Calculated properties

a-SiO2 (4.1 OH/nm²), reaction O-H* + RuCp2 → O-Ru(C5H5)* + CpH (RuCp2 = bis(cyclopentadienyl)ruthenium), A = 1.45 nm², P = 10 Pa | transition-state theory on ωB97M-V//r2SCAN+rVV10 (remark: r2SCAN+rVV10 missed its lab check on sticking probabilities; includes a surface proton's move; one patch of a glass that a learned potential made; the adsorbed and transition states count from slightly different forms of the surface; the reference surface relaxed to a lower form; the slab has a lower form) | log10 of the net turnover frequency in s⁻¹ at 150 °C, neglecting competing reactions -13.9 | log10 of the net turnover frequency in s⁻¹ at 250 °C, neglecting competing reactions -10.4 | log10 of the net turnover frequency in s⁻¹ at 350 °C, neglecting competing reactions -8.1 | log10 of the net turnover frequency in s⁻¹ at 450 °C, neglecting competing reactions -6.8